Computed values

Q: What does r²SCAN give for anti-Ruddlesden-Popper Sr4P2O (I4/mmm)?
A: The net magnetic moment μ is 0.00 Bohr magnetons per atom.

Q: What does r²SCAN give for IrPt2O6 (C2/m, monoclinic)?
A: The net magnetic moment μ is 0.00 Bohr magnetons per atom.

Q: What does r2SCAN+rVV10 give for TbO(OH) (P21/m) (remark: 4f moments left out)?
A: The net magnetic moment μ is 0.00 Bohr magnetons per atom.

Q: What does r2SCAN+rVV10 give for Hf2SeS3 (R-3m)?
A: The net magnetic moment μ is 0.00 Bohr magnetons per atom.

Task: estimate the r²SCAN result for Zr5Sb4 (P63/mcm).
Answer: net magnetic moment μ 0.00 Bohr magnetons per atom

Q: What does r2SCAN+rVV10 give for MoPo2Te2 (P-6m2, hexagonal)?
A: The net magnetic moment μ is 0.00 Bohr magnetons per atom.

Q: What does HSE give for Li3SbS4 (I-42m)?
A: The net magnetic moment μ is 0.00 Bohr magnetons per atom.

Q: What does GGA-PBEsol give for GaRu3U2 (R-3m, rhombohedral) (remark: the magnetic order is undecided)?
A: The net magnetic moment μ is 0.08 Bohr magnetons per atom.

Task: estimate the r²SCAN result for Sr2Pd2N (Pmmm).
Answer: net magnetic moment μ 0.03 Bohr magnetons per atom

Task: estimate the r²SCAN result for Tc2CH (P63/mmc).
Answer: net magnetic moment μ 0.00 Bohr magnetons per atom

Q: What does r2SCAN+rVV10 give for Y6B7F6 (C2/m)?
A: The net magnetic moment μ is 0.00 Bohr magnetons per atom.

Q: What does r2SCAN+rVV10 give for aluminum thiophosphate (I222, orthorhombic)?
A: The net magnetic moment μ is 0.00 Bohr magnetons per atom.